Computed values

crystal  space group  theory  magnetocrystalline anisotropy field from self-consistent r2SCAN calculations [T]  dimensionless magnetic hardness calculated self-consistently with r²SCAN  upper bound on (BH)_max from self-consistent r2SCAN [kJ/m³]  r2SCAN saturation magnetization μ_0M_s [T]
Ta₂MnCo₃Ir₂  Fmmm, no. 69  r2SCAN meta-GGA  11.4  3.13  68  0.58
Mn₄Bi₃Sb  P6̄m2, no. 187  r2SCAN meta-GGA  6.3  1.80  184  0.96
Co2BiTe  P-6m2  r2SCAN meta-GGA  41.9  7.04  35  0.42
FeNi₂Pt  P4/mmm, no. 123  r2SCAN meta-GGA  3.1  1.13  307  1.24